With GGA-PBEsol, we obtain for BaMgAgBi (F-43m) an average volume per atom of 28.5 Å³ per atom.